Calculated properties

Mn4AlSnC2 (P-6m2) was studied in DFT (r2SCAN) (remark: not the ground state), where its mean density of states in a window of roughly ±0.2 eV centred on E_F equals 0.492 states/eV per atom, its spin polarization near E_F equals -46.36 % and its largest local spin magnetic moment μ_spin equals 2.704 Bohr magnetons.

Within DFT (LDA), the (100) face of C₃Si₂W (I4̄m2, tetragonal) (9.3 Å thick) is found to have a mean density of states in a window of roughly ±0.2 eV centred on E_F of 0.311 states/eV per atom.

Within DFT-PBEsol, cobalt-site iridium (site 7 of 7) in Fe-Co compound Fe₅Co₇ (P3m1, trigonal) (dopant: Ir, 14.3%) (remark: doubtful) is found to have an a of 2.508 Å, a unit cell dimension c of 24.00 Å, a mean distance between the dopant and its 12 nearest neighbours of 2.533 Å and a volumetric strain based on volume per atom of 5.875 %.

HfNb₂Si₂ (hafnium niobium silicide) (P4/mbm, tetragonal) was studied in DFT (r2SCAN), where its ΔH_f equals -0.81 eV atom⁻¹.

the Nb-V-Sn compound Nb₁₄VSn (P4/mmm, tetragonal) was studied in hybrid DFT (HSE06), where its mean density of states in a window of roughly ±0.4 eV centred on E_F equals 0.909 states/eV per atom.

Within r2SCAN+SOC, Ta₁₁TiAl₃C₉ (tantalum titanium aluminum carbide) (Cm, monoclinic) (dopant pair: middle) is found to have a mean density of states in a window of roughly ±0.4 eV centred on E_F of 0.274 states/eV per atom.

Within DFT-PBEsol, silicon-site copper in barium disilicide (P6/mmm, hexagonal) (1 in every 24 substituted) is found to have a mean density of states in a window of roughly ±0.4 eV centred on E_F of 0.472 states/eV per atom.

Within hybrid DFT (HSE06), the (100) face of GeLaRu₂Si (I4mm, tetragonal) (8.5 Å thick) is found to have a computed band-gap energy of 0.00 eV.

Within hybrid DFT (HSE06), a neutral selenium antisite on the tellurium site (site 1 of 3) in ordered CdSe₀.₁₂₅Te₀.₈₇₅ (Fmm2, orthorhombic) (32-atom simulation cell) is found to have a computed largest E_g near the Fermi energy of 1.388 eV and a computed E_gap (HOMO-LUMO) of 1.388 eV.

Within r2SCAN+rVV10, C₂Hf₃NbSi₂ (P3m1, trigonal) (remark: doubtful: it includes the strain energy of another functional's geometry) is found to have a ΔH_f of -0.82 eV atom⁻¹.

The (100) surface of Rb4IrO4 (I4/m) (8.2 Å film) was studied in DFT (r2SCAN) (remark: not the ground state), where its largest local spin magnetic moment μ_spin equals 1.338 Bohr magnetons.

Within AM05, Ba₂V₃O₉ (barium vanadium oxide) (P2₁, monoclinic) is found to have a largest local spin magnetic moment μ_spin of 0.910 Bohr magnetons.

A neutral missing selenium atom (site 2 of 3) in Sc₅Se₅Te (P1̄, triclinic) (33-atom simulation cell) was studied in DFT (r2SCAN), where its mean density of states in a window of roughly ±0.4 eV centred on E_F equals 0.474 states/eV per atom.

Br₂O₂Pb₄S (C2/m, monoclinic) was studied in DFT (r2SCAN), where its computed direct band gap equals 2.123 eV.

LaRhGa₄Ge₂ (lanthanum rhodium gallium germanide) (P4/mmm, tetragonal) was studied in DFT (LDA), where its ΔH_f equals -0.55 eV atom⁻¹.

Within DFT-PBEsol, GeSi₅ (R32, rhombohedral) is found to have a mean atomic volume of 20.4 Å3/atom.

Within LDA+SOC, B2 RuV (Pm3̄m, cubic) is found to have a mean density of states in a window of roughly ±0.4 eV centred on E_F of 1.637 states/eV per atom.

The (100) face of K2NiF4-type strontium orthotitanate (9.7 Å thick) was studied in DFT (r2SCAN), where its electron affinity χ equals 1.95 eV.

Within MS0, the (110) surface of TaNbMoMn (P4mm) (11.0 Å film) (remark: doubtful: the cells may be in different spin or electronic states, so their differences needn't come from the stated change) is found to have a work function of 4.53 eV.

Neutral interstitial hydrogen in Zr₇Te (zirconium telluride) (Fm3̄m, cubic) (supercell of 32 atoms, under zirconium-rich conditions) was studied in PET-OMat-S (machine-learned potential), where its formation enthalpy equals -0.48 eV.

Within DFT (r2SCAN), a neutral missing magnesium atom in Mg-Sc-Rh compound Mg₃Sc₃Rh₂ (P6̄2m, hexagonal) (24-atom simulation cell) is found to have a mean density of states in a window of roughly ±0.4 eV centred on E_F of 0.667 states/eV per atom.

Within GAM, the Ti-Cr-Co compound TiCrCo₂ (P4/mmm, tetragonal) (remark: doubtful) is found to have a mean density of states in a window of roughly ±0.4 eV centred on E_F of 0.654 states/eV per atom, a spin polarization near E_F of 44.77 % and a largest local spin magnetic moment μ_spin of 2.434 Bohr magnetons.

A 2D slab of Cu₂VS₄ (copper vanadium sulfide) (P4̄2m, tetragonal) (1-layer) was studied in DFT (r2SCAN), where its mean density of states in a window of roughly ±0.2 eV centred on E_F equals 0.952 states/eV per atom.

CuCoS2 (P21/m) was studied in SevenNet-0 (machine-learned potential), where its Debye temperature (elastic) equals 278.1 K.